First-principles data

Within r2SCAN+D3(BJ)-ATM, K1 O6 Sc1 Ti2 [C2/c] is found to have an average volume per atom of 15.6 Å³/atom.